* hydroxylated monoclinic HfO2(-111), with 2.3 terminal OH and 2.3 bridging OH per nm², Hf atom (in Br3Hf; bonded to 3 Br, and to 3 O of the surface) of the adsorbed product of the step O-H* + HfBr4 → O-HfBr3* + HBr, coverage 0.76 per nm²: r²SCAN ΔSCF on r²SCAN+rVV10 geometries (remark: its lab check passed, but had no case like this; the product may have lower forms; less sure for a transition metal in a compound) Hf 4f7/2 binding energy shift relative to the substrate peak 0.52 eV, Hf 4f7/2 XPS shift due to initial-state effects, measured from the substrate's own peak 0.56 eV, screening component of the substrate-referenced hafnium 4f7/2 binding-energy shift -0.04 eV
* dried amorphous SiO2, with strained, exposed Si and 1.4 free OH per nm², Hf atom (bonded to 4 O, and to O of the surface) of intact adsorbed Hf(OMe)4, coverage 0.69 per nm²: PBEsol ΔSCF on r²SCAN+rVV10 geometries (remark: not checked against measurements; one small patch, and a learned potential made the glass; the surface is metastable, as it has a lower form; at best metastable, as a reacted form is lower; less sure for a transition metal in a compound) core-level Hf 4f7/2 binding-energy shift (relative to Hf bonded to 4 O in gaseous Hf(OMe)4) 1.45 eV